First-principles data

Hf₃Ni₄Sb₂As₂ in I4̄2m | DFT-r2SCAN | main component Vzz of the EFG tensor at Ni -2.53 ×10²¹ V/m² | electric field gradient asymmetry η at the nickel nucleus 0.35 | magnitude of the Ni quadrupole coupling constant 9.89 MHz | Ni NQR frequency ν_NQR (highest line) 5.05 MHz | main component Vzz of the EFG tensor at Sb -9.80 ×10²¹ V/m² | electric field gradient asymmetry η at the antimony nucleus 0.55
Fe2TiAl in P4/mmm | DFT-r2SCAN | main component Vzz of the EFG tensor at Fe -0.89 ×10²¹ V/m² | electric field gradient asymmetry η at the iron nucleus 0.00 | main component Vzz of the EFG tensor at Ti 1.39 ×10²¹ V/m² | electric field gradient asymmetry η at the titanium nucleus 0.00 | magnitude of the Ti quadrupole coupling constant 8.32 MHz | Ti NQR frequency ν_NQR (highest line) 1.78 MHz
La₂Cu₄Zn₃Al in P4̄m2 | DFT-r2SCAN | main component Vzz of the EFG tensor at La 2.45 ×10²¹ V/m² | electric field gradient asymmetry η at the lanthanum nucleus 0.75 | magnitude of the La quadrupole coupling constant 12.2 MHz | La NQR frequency ν_NQR (highest line) 2.46 MHz | main component Vzz of the EFG tensor at Al -0.61 ×10²¹ V/m² | electric field gradient asymmetry η at the aluminum nucleus 0.00
Sc₂Co₂Zn in C2/c | DFT-r2SCAN | main component Vzz of the EFG tensor at Sc 2.69 ×10²¹ V/m² | electric field gradient asymmetry η at the scandium nucleus 0.53 | magnitude of the Sc quadrupole coupling constant 14.3 MHz | Sc NQR frequency ν_NQR (highest line) 2.98 MHz | main component Vzz of the EFG tensor at Co -1.88 ×10²¹ V/m² | electric field gradient asymmetry η at the cobalt nucleus 0.44